* LiCu2AgO4 in Pmm2: rSCAN (remark: doubtful: it includes the strain energy of another functional's geometry) enthalpy of mixing ΔH$_{mix}$ from the Pmmm end members Cu$_3$AgO$_4$ and Li$_3$AgO$_4$ -94.72 meV/atom
* Pd$_3$W, (100) film, t$_{film}$ ≈ 9 Å, surface ∥ parent {0001}_hex, Pt replacing the outermost Pd: hybrid DFT (HSE06) near-Fermi-level density of states (DOS, window half-width ≈ 0.2 eV) 0.465 states/eV per atom